We ran r2SCAN on LuAl3O6 (R3, no. 146) and found that its effective mass of electrons is 0.42 m0.